According to r2SCAN, ordered Hf0.25Zr0.75B in Cm has a lowest optical phonon at the zone centre (negative if imaginary) of 128.7 cm⁻¹.
According to PBEsol, CoIn2 in P4/mmm has a lowest optical phonon at the zone centre (negative if imaginary) of 81.77 cm⁻¹.